Computed values

We ran LDA on ordered BiSbS1.5Te1.5 (Pm, #6) (remark: doubtful: it includes the strain energy of another functional's geometry) and found that its enthalpy of formation is -0.26 eV per atom.
When AgNiSrGe (P4/nmm, #129) is calculated with LDA (remark: doubtful: it includes the strain energy of another functional's geometry), the enthalpy of formation is -0.34 eV per atom.